{"compound": "gaseous Se(OH)(OtBu)⁺", "system": "doublet, cation of: (tert-butoxo)(hydroxo)selenium", "method": "ωB97X-D3(BJ)", "shortest Se-O distance (center to ligand) [Å]": 1.693, "longest Se-O distance (center to ligand) [Å]": 1.711, "O-Se-O angle [degrees]": 98}